At the DFT-PBE level, a neutral Se vacancy (V(Se)) in BiCuSeO (No. 129) (32 atoms/cell) shows a calculated energy gap between occupied and unoccupied states of 0.146 eV.